Computed values

| crystal | symmetry | case | experimental value | functional | remark | result |
|---|---|---|---|---|---|---|
| Ag2In5 | C2/m | - | - | AM05 | - | DOS near EF (about ±0.2 eV) 0.399 states/eV per atom |
| Ir3 Ru3 V2 | #166 | [0001]–[112̄0] shear strain: +5.4% | - | PBEsol | - | DOS near EF (about ±0.2 eV) 0.768 states/eV per atom; ΔE vs. the undeformed cell 20.25 meV/atom; τ_shear 8.972 GPa |
| Ba1 Co1 Ge2 Pb1 | #107 | keeping the BaPbRhGe₂ lattice | - | optB88-vdW | - | DOS near EF (about ±0.2 eV) 0.700 states/eV per atom |
| Co1 Pt1 | #62 | - | Co1 Pt1 (CuAuI type, P4/mmm): ordered moment 1.6 μB (for Co, ordered) | MS-B86bl | - | DOS near EF (about ±0.2 eV) 0.674 states/eV per atom; spin polarisation in the vicinity of the Fermi level -48.57 %; largest atomic spin magnetic moment 2.069 μ_B |
| Au1 Cu4 Sn1 | #5 | - | - | TM | - | DOS near EF (about ±0.2 eV) 0.268 states/eV per atom |
| B2 Ca1 Fe2 | #139 | under 2 GPa | - | SCAN | - | DOS near EF (about ±0.2 eV) 0.401 states/eV per atom; spin polarisation in the vicinity of the Fermi level -58.87 %; largest atomic spin magnetic moment 1.157 μ_B |
| As1 Au5 Ba2 Sb2 | #115 | - | - | HSE06 | doubtful | DOS near EF (about ±0.2 eV) 0.262 states/eV per atom |
| orthorhombic Ag₃Sn | - | (100) in-plane biaxial strain of +1% | - | r2SCAN | - | DOS near EF (about ±0.2 eV) 0.276 states/eV per atom; ΔE vs. the undeformed cell 1.412 meV/atom; average in-plane stress (σxx + σyy)/2 (tensile > 0) 1.100 GPa |